crystal	space group	theory	result	observed
Cu$_2$BeAl$_2$S$_5$	C222, no. 21	GGA-PBE	atomic volume 17.9 A^3/atom	-
Tl2CuNbSe4	Fddd	r²SCAN+rVV10	formation energy per atom -0.62 eV per atom	-
Cu$_3$AlS$_3$	P-31m, no. 162	HSE	atomic volume 15.7 A^3/atom	-
Tl4(CO3)Cl2	Amm2	r²SCAN+rVV10	magnetization M 0.00 Bohr magnetons per atom	-
SiB$_{13}$N	R3m, no. 160	GGA-PBE	ρ 2.41 g cm⁻³; energy relative to competing phases 198 meV per atom; cohesive energy E$_c$ 6.05 eV per atom	-
RbFeO$_2$	Ama2, no. 40	r²SCAN	ρ 3.79 g cm⁻³; energy relative to competing phases 13 meV per atom; cohesive energy E$_c$ 4.55 eV per atom	-
Na$_2$B$_2$F$_7$(BF$_4$)	C2, no. 5	GGA-PBE	formation energy per atom -2.90 eV per atom	-
Ba$_2$B$_5$O$_9$Cl	C2, no. 5	r²SCAN	ρ 3.84 g cm⁻³; energy relative to competing phases 10 meV per atom; cohesive energy E$_c$ 6.50 eV per atom	Ba2B5O9Cl (Pnn2): density = 3.75 g/cm³ (Eu-doped)